We ran GGA-PBEsol on Sn5OTe4 [R-3m, #166] and found that its crystal density is 6.813 g/cm3, its average nearest-neighbor distance is 2.978 Å, its a is 4.262 Å, its length of lattice vector c is 52.05 Å and its average nearest-neighbor distance at the 6-coordinate O site is 2.679 Å.
When Au2Ag3Pd5Mg2 [Cm, #8] is calculated with r²SCAN, the V/N is 16.1 Å³/atom.